The point defect Mg_Ru in RuAl2 [I4/mmm] (1 in 9) was studied in OFR2, where its ΔE_sub equals 2.71 eV. Within optPBE-vdW, the point defect Hf_Zr (14-fold site) in Zr3AlN [Cmcm] (1 in 18) is found to have a ΔE_sub of 0.06 eV. The point defect W_Bi in GeBi2Te4 [R-3m] (1 in 8) was studied in r2SCAN+rVV10, where its ΔE_sub equals 2.05 eV. Within optB88-vdW, Se substituting for S (site 1 of 2) in Nb2S [C2/m] (1 in 12) (remark: doubtful: it includes the strain energy of another functional's geometry) is found to have a ΔE_sub of 0.90 eV. Within r²SCAN, the point defect Mn_Ti in TiV3In2C2 [P3m1] (1 in 4) (remark: doubtful: it includes the strain energy of another functional's geometry) is found to have a ΔE_sub of 1.75 eV. The point defect Br_Te in Nb3Te [Pm-3n] (1 in 16) was studied in GGA-PBEsol, where its ΔE_sub equals 2.20 eV. The point defect Ir_Rh in LiRhF6 [R-3] (1 in 4) was studied in vdW-DF (remark: doubtful: it includes the strain energy of another functional's geometry), where its ΔE_sub equals -0.85 eV. The point defect Hf_Ta in ScTaFe4 [F-43m] (1 in 4) was studied in r²SCAN, where its ΔE_sub equals -0.60 eV. Within GGA-PBEsol, Cd substituting for Zn in Zn2Sn2As3Sb [C2] (1 in 8) is found to have a ΔE_sub of 0.28 eV. Within HSE06, the point defect Sc_Ti in YTi2Co3 [P4/mmm] (1 in 8) (remark: doubtful: the cells may be in different spin or electronic states, so their differences needn't come from the stated change) is found to have a ΔE_sub of -8.71 eV. Within LDA, the point defect Hf_Sc (next to 10 Cu and 8 Ni) in Sc2Ni5Cu5 [Pmmm] (1 in 4) (remark: doubtful: it includes the strain energy of another functional's geometry) is found to have a ΔE_sub of 0.30 eV. Si substituting for N (next to 3 Ga and 1 In) in InGa3N2As2 [R3m] (1 in 8) was studied in r²SCAN (remark: doubtful), where its ΔE_sub equals -0.05 eV. The point defect Hg_Ga in Mg2Cu3Ga [P63/mmc] (1 in 6) was studied in GGA-PBEsol, where its ΔE_sub equals 0.77 eV. The point defect As_S (site 2 of 3) in Hf3Sn2S3Se7 [P3m1] (1 in 9) was studied in r2SCAN+D3(BJ), where its ΔE_sub equals 2.88 eV. Within mBEEF, Ca substituting for Zn in rock-salt ZnO [Fm-3m] (1 in 27) (remark: doubtful: it includes the strain energy of another functional's geometry) is found to have a ΔE_sub of -3.09 eV. The point defect Bi_Sn (site 1 of 2) in ordered Si0.5Ge0.25Sn0.25 [R3m] (1 in 8) was studied in r2SCAN+SOC (remark: doubtful: it includes the strain energy of another functional's geometry), where its ΔE_sub equals 1.40 eV. The point defect Na_Ca in Ca3TlN [Pm-3m] (1 in 24) was studied in optB88-vdW (remark: doubtful: it includes the strain energy of another functional's geometry), where its ΔE_sub equals 1.40 eV. Within GGA-PBEsol, the point defect Pt_Rh in V6RhCu [Pm-3] (1 in 4) is found to have a ΔE_sub of -0.47 eV. Au substituting for Fe in Fe4PtPd [F-43m] (1 in 16) was studied in PET-OMat-S (machine-learned potential), where its ΔE_sub equals 0.94 eV. Zr substituting for La in LaIrPdAs2 [P4/nmm] (1 in 8) was studied in PET-OMAD-S (machine-learned potential), where its ΔE_sub equals 2.11 eV. Within HSE06, the point defect B_C in Zr2TiC [P-6m2] (1 in 8) (remark: doubtful: it includes the strain energy of another functional's geometry) is found to have a ΔE_sub of 1.16 eV. The point defect Sc_Fe (next to 4 Al and 4 Fe) in D03-ordered triiron aluminide (1 in 24) was studied in GGA-PBEsol, where its ΔE_sub equals 0.80 eV. The point defect Ga_Nb in scheelite lanthanum niobate (1 in 8) was studied in N12 (remark: doubtful: it includes the strain energy of another functional's geometry), where its ΔE_sub equals 7.70 eV. The point defect Ti_La in pyrochlore lanthanum stannate (1 in 8) was studied in HSE06 (remark: doubtful: it includes the strain energy of another functional's geometry), where its ΔE_sub equals 2.25 eV. The point defect Ge_Ga (next to 8 Ga, 2 La and 2 Sc) in LaScGa6 [P4/mmm] (1 in 24) was studied in r²SCAN, where its ΔE_sub equals -0.01 eV. The point defect Ru_In (site 4 of 4) in In6P5As [Pmm2] (1 in 12) was studied in HSE06 (remark: doubtful: it includes the strain energy of another functional's geometry), where its ΔE_sub equals 1.75 eV. Within mBEEF, the point defect Pt_Ni in NiIn2Te4 [I-4] (1 in 5) (remark: doubtful: it includes the strain energy of another functional's geometry) is found to have a ΔE_sub of -0.17 eV. Within r2SCAN+rVV10, the point defect Bi_Ti (5-fold site) in HfTi2GeO8 [Cm] (1 in 6) is found to have a ΔE_sub of 7.76 eV. Within rSCAN, the point defect Br_Se (site 1 of 2) in Zn3Se2Te [P3m1] (1 in 8) (remark: doubtful: it includes the strain energy of another functional's geometry) is found to have a ΔE_sub of 1.48 eV. The point defect Co_Pd (next to 8 Pd and 4 Sc) in ScHfPd6 [P4/mmm] (1 in 24) was studied in HSE06 (remark: doubtful: it includes the strain energy of another functional's geometry), where its ΔE_sub equals 0.99 eV. Cd substituting for In (next to 4 As) in In5NAs4 [I-4] (1 in 20) was studied in vdW-DF2, where its ΔE_sub equals 0.71 eV. Within SG4, the point defect Pt_Au in A15 Ta3Au (1 in 8) (remark: doubtful: it includes the strain energy of another functional's geometry) is found to have a ΔE_sub of -1.42 eV.